Simulation summary

- bare cobalt(0001), reaction Ru(EtCp)2 → C14H17Ru* + H* (by C-H scission; Ru(EtCp)2 = bis(ethylcyclopentadienyl)ruthenium) at a full inhibitor layer of acetylacetone (enol) (bound by Hacac → C5H7O2* + ½ H2; 2.7 per nm²), 1.47 nm² periodic slab, gas held at 10 Pa: transition-state theory on optB88-vdW//r2SCAN+rVV10 (remark: not checked against measurements; the inhibitors move aside, over an unknown barrier; with estimated vibrations) Arrhenius activation energy of the surface reaction starting from the adsorbed state at 250 °C 2.64 eV, log10[k(250 °C)/s⁻¹] for the adsorbed precursor state reacting -12.3, log10(k_rev/s⁻¹) at 250 °C -1.5, log10 of the reactive uptake coefficient at 250 °C -22.5
- one Co atom adsorbed on Mo(110) containing 25 at.% Co in the topmost layer: r2SCAN+rVV10 (remark: this method missed its lab check on metal adatoms; the added element's arrangement is assumed) energy of adsorption from the free atom (negative for stable adsorption) -4.381 eV
- gas-phase dissociative electron attachment e⁻ + Ru(allyl)Br(CO)2 → Ru(allyl)Br(CO)⁻ + CO: PBE0-D3(BJ)//ωB97X-D3(BJ) (remark: not checked against measurements) thermodynamic threshold energy at 0 K -0.44 eV
- oxygen interstitial (O_i) in amorphous InGaZnO4, at a site where it rests at charge 0 as a peroxide ion, with O bonded to Ga at 1.99 Å, Zn at 2.06 Å, In at 2.30 Å, and O bonded to Zn at 1.99 Å, Zn at 2.20 Å: HSE06 (relaxed in HSE06) (remark: a learned potential made the glass; not checked against measurements, and a related check on crystals missed; one site in one model) charge-state transition level (1-/0) under the CBM 1.12 eV, charge-state transition level (2-/1-) under the CBM 1.58 eV, charge-state transition level (2-/0) referenced to the VBM 1.05 eV, charge-state transition level (1-/0) referenced to the VBM 1.28 eV, charge-state transition level (2-/1-) referenced to the VBM 0.82 eV
- bare ruthenium(0001), reaction HfCl4 → HfCl3* + Cl* at a full inhibitor layer of trimethoxy(propyl)silane (bound by Si(nPr)(OMe)3 → SiC6H15O3* + ½ H2; 1.9 per nm²), 1.57 nm² of surface per supercell: optB88-vdW//r2SCAN+rVV10 (remark: not checked against measurements; the inhibitors move aside, over an unknown barrier) E(adsorbed products) − E(separated reactants) -1.67 eV
- gaseous SiCpCl2, name: dichloro(cyclopentadienyl)silicon: ωB97M-V without VV10//ωB97X-D3(BJ) (remark: not checked against measurements) mean electronic polarisability at zero frequency 16.7 Å3
- polar orthorhombic HfO2 in Pca21, orthorhombic, W at the Hf position, lowest formation energy configuration for each q: DD-r2SCAN (remark: the supercell may bias an open shell's anisotropy; not checked against measurements) slope of defect formation energy vs. (001) biaxial tensile strain, charge state +1, Fermi level at VBM 90 meV/%, formation energy strain slope, uniaxial tension ∥ [100], q = +1, EF − E_VBM = 0 5 meV/%
- 4H-SiC, complex formed by O at the C position and a Si vacancy, 4H polytype, charge +1, spin 3/2, on the hexagonal site of C and the quasi-cubic site of Si, about Cs symmetry, nucleus: C with 4 Si at 1.86 to 1.95 Å, 3.12 Å from the atom with the most spin: PBEsol on HSE06 geometries (remark: a state with opposed spins is lower; not HSE06's ground state) isotropic ¹³C hyperfine coupling constant 11.3 MHz, anisotropic ¹³C HFC A_aniso (A∥ = A_iso + 2A_aniso) -1.05 MHz, spin density integrated over the atom's Voronoi cell 0.059 electrons
- the gas-phase reaction SiH2(NEt2)2 → SiH2(NHEt)(NEt2) + C2H4: PBE0-D3(BJ) (remark: not checked against measurements) ΔH‡_298K for a single step 281.0 kJ mol⁻¹, Δ‡S (one step, 298 K, 1 bar) -14 J/(mol K)
- Rh_6 on the (101) face of α-cristobalite SiO2, single silanol number 4.9 OH/nm², most stable cluster geometry obtained, surface reaction not included: rev-vdW-DF2 (remark: the same calculation in r2SCAN+rVV10 missed its lab check; may include a change of the surface itself; rests on an intact structure that is metastable against reacting with the surface) detachment energy of one atom to an isolated adatom 2.83 eV, E_frag (4 + 2 atoms, fragments adsorbed) 3.89 eV, E_frag (3 + 3 atoms, fragments adsorbed) 4.12 eV
- free-standing Hf0.5Zr0.5O2 slab (parent phase: antipolar orthorhombic Pbca, orientation: (010), cation layers: 6), indexing cell: 10.0 × 5.2 × 5.1 Å, cation order: alternating Hf/Zr planes, H2O coverage: 2 per 51 Å² cell on each face: one-shot HSE06 on r2SCAN+rVV10 orbitals and geometries (remark: this method missed its lab check; sensitive to the arrangement of H; the k-mesh can miss a band edge) IP (bulk VBM, higher-vacuum-level side) 8.11 eV, bulk-based ionization potential (IP) of the surface with lower E_vac 7.85 eV
- gas-phase ligand-exchange reaction AlF3 + TiCl4 → AlClF2 + TiCl3F: PBE0-D3(BJ)//ωB97X-D3(BJ) (remark: not checked against measurements) ΔHr(T = 298 K) -1.6 kJ mol⁻¹
- N on O's site in amorphous In-Ga-Zn oxide (In:Ga:Zn = 3:2:1), at an O site originally bonded to Ga at 1.86 Å, Ga at 1.95 Å, In at 2.15 Å, Fermi level at the conduction band minimum, against ½N2 and ½O2: HSE06 (relaxed in HSE06) (remark: a learned potential made the glass; not checked against measurements, and a related check on crystals missed; one site in one model) formation energy at charge +1 5.10 eV, formation energy at charge 0 4.35 eV, formation energy at charge -1 3.80 eV
- clean RuAl(110), Br atom (in BrSi; bonded to Si) of reacted SiBr4 (split into BrSi (on Ru), 2 × Br (on Al and Ru) and Br (on Ru)), coverage = 1.00/nm2: r2SCAN ΔSCF on r2SCAN+rVV10 geometries (remark: its lab check passed, but had no case like this; other products may be lower) Br 3d5/2 BE (vs. EF, one-point calibration to experiment) 69.31 eV
- La-Rh-Ga compound LaRh3Ga2 in P6/mmm, hexagonal, at the r2SCAN equilibrium geometry: r2SCAN + Boltzmann transport with a constant relaxation time (remark: this method missed its lab check on Hall coefficients for a constant mean free path; may not be converged; so anisotropic that a polycrystal's value can lie far from the mean) 295 K ordinary Hall coeff. (low field, B along a, − for electrons, + for holes) -0.263 ×10⁻¹⁰ m³/C, low-field ordinary RH (295 K, H ∥ c) 11.1 ×10⁻¹⁰ m³/C, ordinary Hall coefficient R0 in the weak-field limit at 295 K, averaged over directions (negative for electron-like carriers) 3.52 ×10⁻¹⁰ m³/C
- amorphous WO3 with an OH density of 4.1 nm⁻², as a model of native W oxide, reaction MoCl5 → MoCl4* + Cl* at a full inhibitor layer of butanethiol (bound by BuSH + OH* → C4H9S* + H2O; 4.1 per nm²), 1.46 nm² periodic slab, gas held at 10 Pa: transition-state theory on optB88-vdW//r2SCAN+rVV10 (remark: not checked against measurements; from a constrained structure, not a true saddle; one patch of a glass that a learned potential made; the product can fall back, so it assumes a further step that takes 1 s; with estimated vibrations) log₁₀ of the net reaction rate per surface site (s⁻¹) at 250 °C, side reactions ignored -4.4, log₁₀ of the net reaction rate per surface site (s⁻¹) at 400 °C, side reactions ignored -6.4, log₁₀ of the net reaction rate per surface site (s⁻¹) at 550 °C, side reactions ignored -7.7
- sodium–titanium neutral-atom pair in isolation, state: lowest found, energy reference: free atoms: scalar-relativistic MP2 (remark: not checked against measurements) interatomic potential energy U(r) at r = 0.4 Å 1071.6 eV, interatomic potential energy U(r) at r = 0.45 Å 764.4 eV, interatomic potential energy U(r) at r = 0.5 Å 554.2 eV, interatomic potential energy U(r) at r = 0.6 Å 311.0 eV, interatomic potential energy U(r) at r = 0.7 Å 190.6 eV, interatomic potential energy U(r) at r = 0.8 Å 125.9 eV
- surface step CH3N(CH2)CH2C(CH2)O* + O* → CH2N(CH2)CH2C(CH2)O* + OH* on the (111) face of copper: harmonic transition-state theory on rev-vdW-DF2 (remark: this method missed its lab check on barriers) log10(kf/s⁻¹) at 200 °C, per site at unit coverages 8.2, log10(kf/s⁻¹) at 300 °C, per site at unit coverages 9.2, log10(kf/s⁻¹) at 400 °C, per site at unit coverages 10.0, log10(k_rev/s⁻¹) at 300 °C, per site at unit coverages 8.9
- gaseous TiCpH3, name: (cyclopentadienyl)trihydridotitanium: binary-encounter-Bethe (BEB) theory on Hartree-Fock orbitals with an ωB97M-V threshold (remark: not checked against measurements; Hartree-Fock's electronic state may differ from DFT's) total electron impact ionisation cross-section at 10 eV 0.0718 Å², total electron impact ionisation cross-section at 12 eV 0.834 Å², total electron impact ionisation cross-section at 15 eV 2.57 Å², total electron impact ionisation cross-section at 20 eV 5.81 Å², total electron impact ionisation cross-section at 30 eV 10.5 Å², total electron impact ionisation cross-section at 50 eV 14.3 Å²
- Cu2O(100) with 5.6 bridging OH per nm² (a model of copper's native oxide), bis(ethylcyclopentadienyl)ruthenium adsorbed on a full inhibitor layer of butylphosphonic acid (bound by BuPO3H2 + OH* → PC4H10O3* + H2O; 5.6 per nm²), less one molecule per cell,, 1.43 nm² cell, gas at 10 Pa: transition-state theory on HSE06-D3(BJ)//r2SCAN+rVV10 (remark: not checked against measurements; the reference layer relaxed to a lower form; with estimated vibrations) log10 of the equilibrium fractional coverage of the molecular (non-dissociated) precursor state at 250 °C, ignoring its reactions -8.4
- Si(100)-(2×1):H with one H on each dimer atom, etch step (*Si)2(*SiH)SiF + HF(g) + HF(g) → (*Si)2SiF2 + *SiH2 + HF(g) (HF breaking the Si-Si dimer bond, with a second HF as the proton's relay), periodic surface cell, 1.18 nm² in area: ωB97M-V//r2SCAN+rVV10 (remark: r2SCAN+rVV10 missed its lab check on barriers) reaction barrier with respect to the adsorbed reactant 1.64 eV, transition-state energy relative to the separated reactants 0.97 eV
- Si dangling bond (O_3≡Si•) near the nitrided SiO2/Si(001) interface, 5.8 Å into the amorphous SiO2 from interface 1, total charge 0, reaction: Si• + H2 → Si-H + H: RPBE (remark: one path at one site in one model; the same calculation in HSE06 missed its lab check) relative energy of the initial state (zero: separated neutral dangling bond and H2 gas molecule) 0.90 eV, ΔETS vs. DB⁰ + H2(g) 1.32 eV, energy of the reaction-path end point relative to the neutral dangling bond and H2 at infinite separation 1.19 eV, reaction energy from isolated reactants to isolated products 0.71 eV
- AlN(0001), with NH2 on three in four of the top Al atoms and NH3 on the rest, after replacing 3.0 NH2 per nm² by Br, 1.00 nm² cell: r2SCAN+rVV10 (remark: a rebuilt layer, which a real surface needn't reach; the polar slab has an unscreened field) average Bader charge, before surface modification, on surface Al atoms that receive 1 added Br 2.50 e, average Bader charge on surface Al atoms with 1 added Br, after surface modification 2.47 e, pre-modification average Al–N back-bond distance (bonds that remain unbroken) at surface Al sites that bind 1 added Br 1.884 angstrom, mean bond distance from surface Al carrying 1 added Br to its back-bonded N neighbours, intact bonds, after modification 1.874 angstrom
- silicon–barium neutral-atom pair in isolation, state: lowest found, energy reference: free atoms: scalar-relativistic MP2 (remark: not checked against measurements) interatomic potential energy U(r) at r = 0.6 Å 847.0 eV, interatomic potential energy U(r) at r = 0.7 Å 514.2 eV, interatomic potential energy U(r) at r = 0.8 Å 326.0 eV, interatomic potential energy U(r) at r = 0.9 Å 218.9 eV, interatomic potential energy U(r) at r = 1 Å 153.5 eV, interatomic potential energy U(r) at r = 1.1 Å 108.8 eV